(110) CoCrO4 surface (space group Cmcm, #63), t_film = 4.5 Å | HSE12s | computed E_g 3.6 eV
Ti3In, (001) film, about 10 Å thick ({10-10} on the underlying hexagonal axes), with Tl for the outermost In | r2SCAN meta-GGA | computed E_g 0.0 eV
(010) ordered Mg0.5Cd0.5Se surface (space group Cm, #8), t_film = 10.6 Å | HSE06 hybrid DFT | computed E_g 2.8 eV
Ir3Si, (101) film, about 11 Å thick, with Ru for the outermost Ir | HSE06 hybrid DFT | computed E_g 0.0 eV